* Al$_2$YLa in Amm2, orthorhombic: r2SCAN meta-GGA cell volume per atom 27.9 Å³ per atom
* Ba8Cr3N8 in C2/m: r2SCAN meta-GGA cell volume per atom 22.9 Å³ per atom
* Ir$_6$MgP$_4$ in P$\bar{6}$m2, hexagonal: r2SCAN meta-GGA cell volume per atom 14.1 Å³ per atom
* RaAcAgTe3 in Cmcm: r2SCAN+rVV10 cell volume per atom 36.8 Å³ per atom
* Cm3NbO7 in Cmcm: r2SCAN meta-GGA cell volume per atom 14.3 Å³ per atom
* Np$_2$RhRbS$_4$ in Cmcm, orthorhombic: r2SCAN meta-GGA cell volume per atom 24.0 Å³ per atom
* MgCaCs$_2$As$_2$ in P$\bar{4}$m2, tetragonal: r2SCAN+rVV10 cell volume per atom 33.1 Å³ per atom
* Rb2UCl5 in Pnma: r2SCAN+U cell volume per atom 30.6 Å³ per atom
* Co$_3$Mn$_4$ in R$\bar{3}$, rhombohedral: r2SCAN meta-GGA cell volume per atom 11.9 Å³ per atom
* OsCrPbO$_6$ in P312, trigonal: r2SCAN meta-GGA cell volume per atom 13.2 Å³ per atom
* Sr2AgAs in Amm2: r2SCAN+rVV10 cell volume per atom 29.0 Å³ per atom
* Rb2Pb3I8 in C2/m: r2SCAN+rVV10 cell volume per atom 48.4 Å³ per atom